Within PBEsol on r²SCAN geometries, vacancy-mediated La diffusion in Si1 Ti1 in Pnma (on Si's site, paired with a vacancy of Si, axes b < c < a) (remark: the same calculation in r2SCAN missed its lab check) is found to have an activation energy of diffusion at a fixed vacancy concentration of 0.90 eV.